Calculated properties

When YNaO2 in P63/mmc (on the lattice of YAgO2) is calculated with PBE0, the calculated band gap is 4.2 eV.
When PbMg2Se2Te in P3m1 is calculated with SCAN+rVV10, the calculated band gap is 0.9 eV.
When Ga2AlP2As in I4/mmm (on the lattice of In2AlP2As) is calculated with HSE, the calculated band gap is 0.0 eV.
Measurements on unstrained Zn2SiO4 (willemite, R-3) find a band gap of 5.4 eV. We ran HSE on Zn2SiO4-V in Imma (-2.4% biaxial strain in the (100) plane) and found that its calculated band gap is 4.4 eV.
We ran TASK on AlO in Imm2 and found that its calculated band gap is 2.8 eV.
Measurements on Cu2CdSnS4 (stannite, I-42m) find a band gap of 1.29 eV (direct). We ran evGW0@r²SCAN on Cu2CdSnS4 in Fmm2 and found that its calculated band gap is 0.4 eV.
When Ru2Ir9Co in P4/mmm (at 3 GPa) is calculated with r²SCAN, the calculated band gap is 0.0 eV.
When Mg5Zr4 in I4/mmm is calculated with HSE, the calculated band gap is 0.0 eV.
When B6NSb5 in Pmm2 is calculated with TASK, the calculated band gap is 0.0 eV.
We ran HSE06+D3 on C14H12Br4 in P-1 and found that its calculated band gap is 3.4 eV.
We ran LDA on LiAlO2 in P63/mmc and found that its calculated band gap is 3.9 eV.
We ran GW (G0W0 from r²SCAN) on Cs3K2AgSb2 in R-3m and found that its calculated band gap is 1.9 eV.
When SrAl2ZrO6 in R32 is calculated with PBE0-1/3, the calculated band gap is 6.6 eV.
When ordered Hf0.2Zr0.4Ti0.4O2 in R3m (at 10 GPa) is calculated with HSE, the calculated band gap is 3.4 eV.
When Mn2In in Cmcm is calculated with HSE (remark: not the ground state; doubtful: it relaxed to a cell whose proportions differ from the given one's by over 8%), the calculated band gap is 0.0 eV.
When SnSi4C in P3m1 is calculated with HSE, the calculated band gap is 0.0 eV.